Simulation summary

compound  space group  case  method  result
Ag2H6As2IBr  Pm  -  r²SCAN  volume 19.4 Å³/atom
ScAuAg  I4mm  -2% strain applied along the [110] axis  GGA-PBEsol  lowest optical phonon at the zone centre (negative if imaginary) 112.0 cm⁻¹
MgCdSeTe  R3m  -  PBEsol+D3(BJ)  mean electron effective mass 0.13 m_e
La2Ti2O7 (lanthanum dititanate)  C2/m  -  LDA+U  hole mass (harmonic mean over directions) 1.521 m_e